| Crystal | Space group | System | Functional | Remark | Result |
|---|---|---|---|---|---|
| BaSrCaRuO$_6$ | #216 | - | LDA (VWN) | not the ground state | mean density of states in a window of roughly ±0.4 eV centred on E$_F$ 0.503 states/eV per atom; spin polarization near E$_F$ 26.33 %; max. atomic spin moment m$_s$ 0.749 Bohr magnetons |
| SrPt$_3$Si$_2$ | #191 | indium dopant on a silicon site, substituted fraction x = 1/12 | HSE12 | - | mean density of states in a window of roughly ±0.4 eV centred on E$_F$ 0.362 states/eV per atom |
| Sr$_5$Mg | #155 | zirconium dopant on a strontium site (next to 3 Mg and 9 Sr), substituted fraction x = 1/20 | DFT (r2SCAN) | - | mean density of states in a window of roughly ±0.4 eV centred on E$_F$ 1.266 states/eV per atom |
| Mg$_4$YPt$_2$ | #136 | neutral interstitial boron, 28 atoms/cell | DFT (PBEsol) | - | mean density of states in a window of roughly ±0.4 eV centred on E$_F$ 0.494 states/eV per atom |